First-principles data

At the DFT (PBEsol) level, CuTiS2 in R3m shows a net moment of 0.0 μB/atom.
According to r2SCAN meta-GGA, NbMoO5(OH) in P1 has a net moment of 0.0 μB/atom.
At the r2SCAN meta-GGA level, LuZnAsO in R-3m shows a net moment of 0.0 μB/atom.
According to r2SCAN meta-GGA, CaBi2Br2 in P-3m1 has a net moment of 0.0 μB/atom.
At the r2SCAN meta-GGA level, Li8NS in Pm-3m (remark: the magnetic order is undecided) shows a net moment of 0.2 μB/atom.
According to r2SCAN meta-GGA, Li2MgSi in Fm-3m has a net moment of 0.0 μB/atom.
According to r2SCAN meta-GGA, CsRb2AlF6 in P4/nmm has a net moment of 0.0 μB/atom.
At the r2SCAN+rVV10 level, Sc2Zr2OSe6 in P-1 shows a net moment of 0.0 μB/atom.
At the r2SCAN+rVV10 level, rock-salt GaN in Fm-3m shows a net moment of 0.0 μB/atom.
At the r2SCAN meta-GGA level, Ti6PtTe in Pm-3 shows a net moment of 0.0 μB/atom.
According to r2SCAN meta-GGA, CaAu2Ge2 in I4/mmm has a net moment of 0.0 μB/atom.
At the r2SCAN+rVV10 level, Cs2B4O7 in P-1 shows a net moment of 0.0 μB/atom.
At the r2SCAN+rVV10 level, Li2Ti2CO2 in R-3m shows a net moment of 0.0 μB/atom.
According to r2SCAN meta-GGA, ScTcB4 in Cmmm has a net moment of 0.0 μB/atom.
At the r2SCAN meta-GGA level, BeTiO3 in R-3c shows a net moment of 0.0 μB/atom.
At the r2SCAN+rVV10 level, 3R-Lu2CCl2 shows a net moment of 0.0 μB/atom.
At the DFT-LDA level, Mg2Cu in Pnma shows a net moment of 0.0 μB/atom.
At the r2SCAN+rVV10 level, BaSrO2 in R-3m shows a net moment of 0.0 μB/atom.
At the r2SCAN+rVV10 level, ThGe3 in Cmcm shows a net moment of 0.0 μB/atom.
At the r2SCAN meta-GGA level, K3Cd16 in P4/nnc shows a net moment of 0.0 μB/atom.
At the HSE06 hybrid DFT level, SrSnGeO5 in C2/c shows a net moment of 0.0 μB/atom.
According to r2SCAN meta-GGA, HfTaNb4 in P-3m1 has a net moment of 0.0 μB/atom.
At the r2SCAN+rVV10 level, RbNaSe2 in P63/mmc shows a net moment of 0.0 μB/atom.
According to r2SCAN+rVV10, Cs2ZnGeS4 in C2 has a net moment of 0.0 μB/atom.
According to r2SCAN meta-GGA, Li8B18O in P-3m1 has a net moment of 0.0 μB/atom.
According to r2SCAN meta-GGA, Cs2PtP2 in I4/mmm has a net moment of 0.0 μB/atom.
At the DFT (PBE) level, Rb3HfSbS2 in Cm shows a net moment of 0.0 μB/atom.
According to r2SCAN+rVV10, LiCa2BiSe4 in Pm has a net moment of 0.0 μB/atom.
According to r2SCAN+rVV10, Na2ZnGeO4 in Pc has a net moment of 0.0 μB/atom.
At the r2SCAN meta-GGA level, Sm2B3C2 in Cmmm (remark: 4f moments left out) shows a net moment of 0.0 μB/atom.
At the r2SCAN+rVV10 level, NaPb2Br5 in I4/mcm shows a net moment of 0.0 μB/atom.
According to r2SCAN meta-GGA, NaBeAlF6 in P-31c has a net moment of 0.0 μB/atom.